With r2SCAN, we obtain for an In atom (neighbours O at 2.12, 2.14, 2.15, 2.16, 2.25 and 2.29 Å; nearest metal Ga at 3.17 Å; 4.9 Å from the defect) at an O vacancy holding one H (charge 0; as H on metal; the missing O was bonded to 2 In and 1 Zn; nearest metals In at 1.9 Å, In at 2.1 Å, Zn at 2.1 Å, Ga at 3.3 Å and Zn at 3.4 Å) in amorphous InGaZnO4 (cooled at 3 K/ps) (remark: a learned potential made the glass; it may ionize in a larger cell; this form is never the stable one in HSE06) a net s spin on the atom (in its PAW sphere) of 0.008 electrons, a net p spin on the atom (in its PAW sphere) of 0.003 electrons and a net d spin on the atom (in its PAW sphere) of 0.001 electrons.